First-principles data

| Formula | Space group | Method | D_calc [g/cc] | Cohesive energy (E_coh) [eV atom⁻¹] |
|---|---|---|---|---|
| AgHg2GaS4 | P42/n, no. 86 | DFT-r2SCAN | 5.05 | 2.68 |